First-principles data

formula & symmetry & case & theory & remark & result \\
\hline
tetragonal tungsten silicide & I4/mmm & vanadium diffusing by the vacancy mechanism, substituting for W, as a complex with a vacant W site & PBEsol on r2SCAN geometries & not checked against measurements; an upper bound; activation energies built on it missed their lab check & activation energy for migration within the (001) plane 6.82 eV; upper bound on the 3D migration barrier 9.19 eV; highest transition-state energy among the impurity hops, referenced to the ground-state impurity–vacancy complex 6.06 eV \\
diffusion of the interstitial N along the coincidence interface of Al3Sc(111) with Ti(0001) & - & 1:4 surface cells in registry, relative rotation 0°, titanium strained by -1.6% and -1.6% & PBEsol & the same calculation in r2SCAN missed its lab check; an idealized interface; the defect probably lies lower away from the interface & [10-1] migration barrier 0.74 eV; [-12-1] migration barrier 0.74 eV; lowest activation energy for migration along the boundary minus that in the bulk -0.36 eV; migration barrier in the easiest direction minus the bulk's, plus the segregation energy -2.02 eV \\
diffusion of the pair of substitutional W and a vacancy on Al sites along the (112)[1-10] symmetric tilt grain boundary in θ-CuAl2 & - & - & RPBE & not checked against measurements; the defect's lowest form includes an antisite, and might come apart; a path might leave an antisite behind; may depend on the cell's width; a lower path may exist & [1-10] migration barrier 2.09 eV; [11-1] migration barrier 2.09 eV; lowest activation energy for migration along the boundary minus that in the bulk 1.03 eV; migration barrier in the easiest direction minus the bulk's, plus the segregation energy -0.24 eV \\
RhSi & Pnma & Ti migration by the interstitial mechanism, axes b < a < c & optB86b-vdW on r2SCAN geometries & not checked against measurements & migration barrier Em (∥ [010]) 0.37 eV; activation energy for migration within the (100) plane 0.74 eV; migration barrier in all three dimensions 1.12 eV; solution energy at the highest saddle point, relative to bulk Ti 2.89 eV \\
cubic nickel monoaluminide & Pm-3m & Sc diffusing by the vacancy mechanism, substituting for Ni, as a complex with a vacant Ni site & optB86b-vdW on r2SCAN geometries & not checked against measurements; an upper bound; activation energies built on it missed their lab check & migration barrier in all three dimensions 2.54 eV; highest transition-state energy among the impurity hops, referenced to the ground-state impurity–vacancy complex 1.03 eV \\
ZrB2 & P6/mmm & Cr migration by the interstitial mechanism & PBEsol on r2SCAN geometries & not checked against measurements & migration barrier in all three dimensions 0.88 eV; ΔE (true interstitial − most stable form, on a host atom's site) 0.04 eV; activation energy for migration as a true interstitial, with no stop on a host atom's site 0.83 eV \\
TiSi & Pnma & K migration by the vacancy mechanism, on Si's site, paired with a vacancy of Si, axes b < c < a & r2SCAN & not checked against measurements; an upper bound; activation energies built on it missed their lab check & migration barrier Em (∥ [010]) 2.38 eV; in-plane (100) migration barrier, upper bound 4.39 eV; upper bound on the 3D migration barrier 4.59 eV; highest transition-state energy among the impurity hops, referenced to the ground-state impurity–vacancy complex 2.26 eV \\
hexagonal vanadium(III) nitride & P-6m2 & Os diffusing by the vacancy mechanism, substituting for N, as a complex with a vacant N site & optB86b-vdW on r2SCAN geometries & not checked against measurements; activation energies built on it missed their lab check & activation energy for migration within the (001) plane 3.80 eV; upper bound on the 3D migration barrier 3.92 eV; highest transition-state energy among the impurity hops, referenced to the ground-state impurity–vacancy complex 3.80 eV \\
migration of Ta vacancies along the (11-21) twin boundary in TaN with the WC structure & - & - & RPBE & not checked against measurements & [1-100] migration barrier 2.10 eV; [11-2-6] migration barrier 2.10 eV; lowest activation energy for migration along the boundary minus that in the bulk 0.39 eV; migration barrier in the easiest direction minus the bulk's, plus the segregation energy -0.55 eV \\
interstitial H hopping along the Σ5 (210)[001] symmetric tilt grain boundary in RuAl with the CsCl structure & - & - & r2SCAN & not checked against measurements & [001] migration barrier 0.28 eV; [1-20] migration barrier 0.70 eV; lowest activation energy for migration along the boundary minus that in the bulk 0.08 eV; migration barrier in the easiest direction minus the bulk's, plus the segregation energy -0.32 eV \\
diffusion of the pair of substitutional Cu and a vacancy on Rh sites along the Σ3 (112)[1-10] symmetric tilt grain boundary in CsCl-type RhAl & - & - & RPBE & not checked against measurements & [1-10] migration barrier 3.02 eV \\
orthorhombic titanium disilicide & Cmcm & Pt diffusing by the vacancy mechanism, substituting for Si, with an Si vacancy partner, cell setting a < c < b & RPBE on r2SCAN geometries & not checked against measurements; activation energies built on it missed their lab check & activation energy for migration within the (010) plane 1.27 eV; upper bound on the 3D migration barrier 2.40 eV; highest transition-state energy among the impurity hops, referenced to the ground-state impurity–vacancy complex 1.27 eV \\
tetragonal Ru2Al3 & I4/mmm & Ir diffusing by the vacancy mechanism, substituting for Al, as a complex with a vacant Al site & r2SCAN & not checked against measurements; an upper bound; activation energies built on it missed their lab check & activation energy for migration within the (001) plane 1.45 eV; upper bound on the 3D migration barrier 2.99 eV; highest transition-state energy among the impurity hops, referenced to the ground-state impurity–vacancy complex 0.71 eV \\
cubic trinickel silicide & Pm-3m & interstitial Re diffusion & RPBE on r2SCAN geometries & not checked against measurements & activation energy for migration within the (001) plane 1.03 eV; migration barrier in all three dimensions 1.25 eV; solution energy at the highest saddle point, relative to bulk Re 5.52 eV \\
NiSi2 & Fm-3m & Mn migration by the interstitial mechanism & optB86b-vdW on r2SCAN geometries & not checked against measurements & migration barrier in all three dimensions 3.57 eV; solution energy at the highest saddle point, relative to bulk Mn 3.76 eV \\
diffusion of the interstitial H along the coincidence interface of C54 TiSi2(001) with two sheets of graphene & - & matched at 1:4 surface cells, rotated by 0.1°, graphene strained by -2.8% and -3.4%, with a the shortest axis and c the longest & RPBE+D4 & the same calculation in r2SCAN missed its lab check; an idealized interface & [110] migration barrier 0.83 eV; Em (in-plane, ⊥ [110]) 0.83 eV; lowest activation energy for migration along the boundary minus that in the bulk 0.38 eV; migration barrier in the easiest direction minus the bulk's, plus the segregation energy -0.24 eV \\
Mo2C & Pbcn & Y migration by the vacancy mechanism, on Mo's site, paired with a vacancy of Mo, axes a < c < b & r2SCAN & not checked against measurements; activation energies built on it missed their lab check & migration barrier Em (∥ [001]) 3.48 eV; upper bound on the 3D migration barrier 3.75 eV; highest transition-state energy among the impurity hops, referenced to the ground-state impurity–vacancy complex 3.00 eV \\
hexagonal hafnium diboride & P6/mmm & Rh diffusing by the vacancy mechanism, substituting for Hf, as a complex with a vacant Hf site & r2SCAN & not checked against measurements; activation energies built on it missed their lab check & activation energy for migration within the (001) plane 4.88 eV; upper bound on the 3D migration barrier 8.51 eV; highest transition-state energy among the impurity hops, referenced to the ground-state impurity–vacancy complex 2.30 eV \\
cubic trimolybdenum silicide & Pm-3n & interstitial Re diffusion & RPBE on r2SCAN geometries & not checked against measurements & migration barrier in all three dimensions 1.56 eV; solution energy at the highest saddle point, relative to bulk Re 8.28 eV; ΔE (true interstitial − most stable form, on a host atom's site) 0.47 eV; activation energy for migration as a true interstitial, with no stop on a host atom's site 1.09 eV \\
c-boron nitride & - & interstitial Ag diffusion, path: the lowest for long-range travel, charge 0 & PBEsol & not checked against measurements & migration barrier 2.75 eV; volume of migration, defined as +∂Em/∂p 0.2 Å³; rate of change of the diffusion barrier with equibiaxial tensile strain in the (001) plane, lowest value over orientations -32 meV/%; maximum ∂Em/∂ε_biax over orientations, (001) plane, tensile strain positive 22 meV/%; smallest signed change in migration barrier per unit tensile strain over all orientations, uniaxial stress along [110] -292 meV/%; upper limit over orientations of the slope of hopping barrier versus tensile strain, uniaxial loading along [110] 259 meV/% \\
AuAl2 & Fm-3m & Ca migration by the vacancy mechanism, on Al's site, paired with a vacancy of Al & PBEsol on r2SCAN geometries & not checked against measurements; activation energies built on it missed their lab check & migration barrier in all three dimensions 1.20 eV; highest transition-state energy among the impurity hops, referenced to the ground-state impurity–vacancy complex 1.20 eV \\
orthorhombic dinickel silicide & Pnma & Mn diffusing by the vacancy mechanism, Ni-substitutional, in a pair with V_Ni, axes chosen so that c > a > b & r2SCAN & not checked against measurements; activation energies built on it missed their lab check & migration barrier Em (∥ [010]) 1.49 eV; in-plane (100) migration barrier, upper bound 1.55 eV; upper bound on the 3D migration barrier 1.70 eV; highest transition-state energy among the impurity hops, referenced to the ground-state impurity–vacancy complex 1.49 eV \\
trigonal Ni2Al3 & P-3m1 & Cr diffusing by the vacancy mechanism, substituting for Ni, as a complex with a vacant Ni site & RPBE on r2SCAN geometries & not checked against measurements; an upper bound; activation energies built on it missed their lab check & activation energy for migration within the (001) plane 2.30 eV; upper bound on the 3D migration barrier 2.38 eV; highest transition-state energy among the impurity hops, referenced to the ground-state impurity–vacancy complex 2.03 eV \\
diffusion of the pair of substitutional Cl and a vacancy on Ru sites along the coincidence interface of RuAl(110) with O-terminated α-quartz SiO2(0001) & - & 10:6 coincidence cell, rotation angle 0°, SiO2 strained by 1.1% and -1% & PBEsol & the same calculation in r2SCAN missed its lab check; an idealized interface; not relaxed in its magnetic state; a lower path may exist; the interface was relaxed in a higher electronic state & [1-10] migration barrier 3.93 eV; lowest activation energy for migration along the boundary minus that in the bulk 1.56 eV; migration barrier in the easiest direction minus the bulk's, plus the segregation energy -5.39 eV \\